{"formula": "AlGaIn2Te4(100) surface", "sg": "C2", "case": "slab thickness = 7.0 Å", "xc": "GGA-PBEsol", "surface energy σ [J/m2]": 0.34}
{"formula": "NiRh2Mg", "sg": "I-4m2", "case": "N_i^{×} defect, 32 atoms/cell", "xc": "HSE03", "remark": "doubtful: the average over energy may be far from the value at the Fermi level itself, and can even change the other way", "DOS near EF (about ±0.4 eV) [states/eV per atom]": 0.742}
{"formula": "CoFe5Mn2", "sg": "I4mm", "xc": "GGA-PBEsol", "polycrystalline shear wave velocity [km s⁻¹]": 3.549, "θD from elastic constants [K]": 534.4}
{"formula": "Ni4Pd", "sg": "I4/mmm", "xc": "HISS", "DOS near EF (about ±0.2 eV) [states/eV per atom]": 0.486, "spin polarization near the Fermi level [%]": -55.63, "largest on-site spin moment [μ_B]": 1.104}
{"formula": "Ni2Ti2GeSi(010) surface", "sg": "Pmc21", "case": "slab thickness = 21.1 Å", "xc": "GGA-PBEsol", "computed VBM–CBM gap [eV]": 0.00}
{"formula": "RbAuC2", "sg": "P4/mmm", "case": "(110) surface, 6.3 Å film", "xc": "LDA", "ionization energy [eV]": 4.97}
{"formula": "Cu2AgMg", "case": "slab cut parallel to the (100) plane, ~10 Å thick ({110} of the parent tetragonal lattice), outermost Ag replaced by In", "xc": "HSE", "work function Φ [eV]": 3.87}
{"formula": "TaWSe3Te", "sg": "Imm2", "case": "neutral Cu interstitial, 24-atom cell", "xc": "HSE03", "DOS near EF (about ±0.4 eV) [states/eV per atom]": 0.216}
{"formula": "SnSrS2(010) surface", "sg": "Pmn21", "case": "slab thickness = 11.8 Å", "xc": "HSE12", "computed lowest direct band-gap energy E_dir [eV]": 1.128}
{"formula": "Bi2S3O12", "sg": "C2/c", "case": "Nb_S defect (site 1 of 2), 1 out of 6", "xc": "r²SCAN+D3(BJ)-ATM", "remark": "doubtful: the cell isn't fully relaxed", "computed largest eigenvalue gap in the neighborhood of the Fermi level [eV]": 4.701, "computed HOMO-LUMO gap [eV]": 0.000}
{"formula": "U2SbN2", "sg": "I4/mmm", "xc": "GGA-PBEsol", "E_form [eV per atom]": -1.19}
{"formula": "MnRbSe2(100) surface", "sg": "I-4m2", "case": "slab thickness = 5.9 Å", "xc": "GGA-PBEsol", "remark": "doubtful: the smearing may have much effect on the result", "magnetic moment [μB per atom]": 0.99}
{"formula": "InAgSeTe(010) surface", "sg": "Cc", "case": "slab thickness = 4.4 Å", "xc": "HSE", "computed VBM–CBM gap [eV]": 2.53}
{"formula": "Au2ScMgSi2", "sg": "P-6m2", "case": "Au_Sc^{×} defect, 24-atom simulation cell, with respect to the elemental phases", "xc": "LDA", "remark": "doubtful: it includes the strain energy of another functional's geometry", "formation energy E_f [eV]": 3.28}
{"formula": "Sr2AsI(11-20) surface", "sg": "R-3m", "case": "slab thickness = 9.1 Å", "xc": "HSE", "computed VBM–CBM gap [eV]": 1.66}
{"formula": "MoNb5(010) surface", "sg": "Cmmm", "case": "slab thickness = 20.5 Å", "xc": "PBEsol+DMFT", "maximum dynamically screened moment of a d shell in the paramagnetic state [μ_B]": 0.146, "maximum short-time (τ = 0) d-shell moment [μ_B]": 1.775, "quasiparticle mass renormalization": 1.111}
{"formula": "GaBa5Si2", "sg": "Fmmm", "case": "La_Ba defect (13-fold site), 1 out of 20", "xc": "GGA-PBEsol", "substitution energy E_sub [eV]": -0.14}
{"formula": "SnCu3(111) surface", "sg": "Pm-3m", "case": "slab thickness = 4.4 Å", "xc": "r²SCAN", "DOS near EF (about ±0.2 eV) [states/eV per atom]": 0.530}
{"formula": "Ge3SiC4", "sg": "Pm", "xc": "r²SCAN", "unit-cell edge length a [Å]": 4.649, "b [Å]": 2.876, "length of lattice vector c [Å]": 7.299}
{"formula": "B2 ruthenium aluminide", "sg": "Pm-3m", "case": "Be_Al defect, x_Be = 6.25%", "xc": "GGA-PBEsol", "DOS near EF (about ±0.4 eV) [states/eV per atom]": 0.767}
{"formula": "PbFCl-type PbFI", "case": "freestanding sheet, 2-layer", "xc": "HSEsol", "computed VBM–CBM gap [eV]": 2.81}
{"formula": "Sc4Pd2AuIn", "sg": "R-3m", "case": "(11-20) surface, 11.8 Å film", "xc": "HSE", "work function Φ [eV]": 3.70}
{"formula": "W3B2", "sg": "P4/mbm", "case": "(101) surface, 5.6 Å film", "xc": "GGA-PBEsol", "work function Φ [eV]": 4.26}
{"formula": "Ir3FeRu(100) surface", "sg": "C2/m", "case": "slab thickness = 9.7 Å", "xc": "GGA-PBEsol", "work function Φ [eV]": 5.11}
{"formula": "niobium dioxide(001) surface", "sg": "P21/c", "case": "slab thickness = 7.6 Å", "xc": "LDA", "remark": "doubtful: it includes the strain energy of another functional's geometry", "surface energy σ [J/m2]": 1.50}
{"formula": "MoCrY2CSi2", "sg": "Cm", "xc": "GGA-PBEsol", "DOS near EF (about ±0.2 eV) [states/eV per atom]": 0.341, "Hill-averaged shear modulus GH [GPa]": 80.60, "modulus of elasticity (Hill average) [GPa]": 204.2, "Poisson's ratio (Hill)": 0.267, "polycrystalline longitudinal elastic wave velocity vl [km s⁻¹]": 6.654, "polycrystalline shear wave velocity [km s⁻¹]": 3.751}
{"formula": "GaPdO2", "sg": "R-3m", "xc": "GGA-PBEsol", "E_form [eV per atom]": -1.30}
{"formula": "Ag2BaBSe4", "sg": "I-42m", "case": "V_B^{×} defect, 32 atoms/cell", "xc": "HSE", "DOS near EF (about ±0.4 eV) [states/eV per atom]": 0.320}
{"formula": "InAgPdHf", "sg": "F-43m", "xc": "r²SCAN+rVV10", "average volume per atom [Å³ per atom]": 17.9}
{"formula": "PdCoAs6(100) surface", "sg": "C2/m", "case": "slab thickness = 8.4 Å", "xc": "MACE-MPA-0 (machine-learned potential)", "surface energy σ [J/m2]": 0.82}
{"formula": "MgPd6Zn5", "sg": "Cmmm", "case": "neutral Zn vacancy (site 2 of 3), 36-atom cell, from the pure elements", "xc": "BEEF-vdW", "remark": "doubtful: it includes the strain energy of another functional's geometry", "formation energy E_f [eV]": 1.28}
{"formula": "ZrCuTlSe3", "sg": "Cmcm", "xc": "HSE", "computed largest eigenvalue gap in the neighborhood of the Fermi level [eV]": 1.051, "computed HOMO-LUMO gap [eV]": 1.051}